compound  system  method  remark  quadrupole coupling C_Q of ⁷¹Ga [MHz]
amorphous InGaZnO4  Ga atom (bonded to 4 O; 3.29 Å from the defect) at an O vacancy (charge 0; the missing O was bonded to 2 In, 1 Ga and 1 Zn; nearest metals In at 1.8 Å, Zn at 1.9 Å, Ga at 2.2 Å, In at 2.7 Å and Zn at 3.2 Å)  HSE06 on r²SCAN geometries  such values missed their lab check; a learned potential made the glass  21.7